Simulation summary

According to r2SCAN+rVV10, BaThBr6 (No. 51) has an E_form of -2.15 eV/atom.
According to hybrid DFT (HSE06), Mg3ScO3N (No. 123) has an E_form of -2.57 eV/atom.